Q: What does r2SCAN on r2SCAN+rVV10 geometries give for a surface W atom (bonded to 10 W, and to Si and Cl of the adsorbate; 0.1 Å above the adsorbate-free surface's top heavy atom) beside reacted SiCl2 (split into ClSi (on W) and Cl (on W)) on bare W(110) (coverage 0.88 per nm²) (remark: other products may be lower)?
A: The W Bader charge (ground state) is 0.11 e and the Bader charge on core-ionised W, counting the hole's positive charge is -0.51 e.

Q: What does DD-PBE0 on HSE06 geometries give for Zn at the Hf position in hafnium zirconium oxide (HfZrO4) [Pc, #7] (polar orthorhombic phase, Hf and Zr in alternate (001) planes, charge -1, spin 1/2, about C1 symmetry, nucleus: Zr with 7 O at 2.01 to 2.28 Å, 2.28 Å from the atom with the most spin) (remark: this charge is never the stable one)?
A: The C_Q(⁹¹Zr) is -36.3 MHz and the Voronoi spin population of the atom is -0.010 electrons.

Q: What does transition-state theory with Eckart tunneling on ωB97M-V//ωB97X-D3(BJ) give for the gas-phase ligand exchange Ru(CH3)Cp(CO)2 + AlCl3 → Ru(CH3)Cl(CO)2 + AlCpCl2 (remark: not checked against measurements; in ωB97M-V at 300 °C it's limited by the products' separation, so only an upper bound; a lower saddle may exist)?
A: The log₁₀[k_∞(100 °C)/(cm³ molec⁻¹ s⁻¹)] is -31.8, the log₁₀[k_∞(200 °C)/(cm³ molec⁻¹ s⁻¹)] is -26.6, the log₁₀[k_∞(300 °C)/(cm³ molec⁻¹ s⁻¹)] is -23.2 and the log₁₀[k_∞(400 °C)/(cm³ molec⁻¹ s⁻¹)] is -20.8.

Task: estimate the r²SCAN result for Nb at the Hf position next to C at the O position in monoclinic HfO2 (ground-state configuration in each charge state) (remark: not checked against measurements).
Answer: relaxation volume ΔV_rel of the +2 charge state, Fermi energy at the valence band edge 0.6 Å3 and relaxation volume in charge state +2 with the Fermi level at the conduction band minimum 2.4 Å3

Q: What does ωB97M-V/C-PCM//B3LYP-D4 give for Si-Si bond cleavage in SiHF2-SiH3 (a cluster model of silicon) by NH2O⁻ in aqueous solution (3 additional explicit H₂O, etchant at 1 mol L⁻¹, alternative pathway (associative) rather than the lowest found) (remark: this method missed its lab check; rough, as a constrained structure stands in for a saddle)?
A: The ΔG‡(25 °C, largest rise from reactants or any earlier minimum) is 42.2 kJ mol⁻¹.

Q: What does r2SCAN+rVV10 give for one hafnium atom adsorbed on the bare (0001) face of β-phase Si3N4 (remark: this method missed its lab check on barriers; a lower site may have been missed; the adatom is metastable, as it's lower once it enters or rearranges the surface; it may sink or react before it hops; the surface is metastable, as it has a lower form)?
A: The adatom migration barrier for hopping in the most favourable direction is 2.561 eV.

Q: What does r2SCAN+rVV10 give for the short-circuited Re/wz-ZnO/Re heterostructure with all layers (0001)-oriented (8 cation planes thick, hcp Re strained to fit the film, single domain, at the interface that the polarization points toward) (remark: not checked against measurements; an interface reacted)?
A: The 2D density of Zn(film)···Re(electrode) close contacts is 25.9 per nm², the d_min(Zn_film–Re_electrode) is 2.77 Å and the ⟨d⟩ of Zn(film)–Re(electrode) contacts is 2.83 Å.

Q: What does PBE0-D3(BJ)//ωB97X-D3(BJ) give for gaseous ZrCl3(NiPr2) (name: trichloro(diisopropylamido)zirconium) (remark: not checked against measurements)?
A: The vertical ionization energy is 8.62 eV, the AIE is 8.09 eV, the electron affinity at the fixed neutral geometry is 0.44 eV, the electron affinity (adiabatic) is 1.00 eV and the vertical photodetachment energy of the anion is 1.57 eV.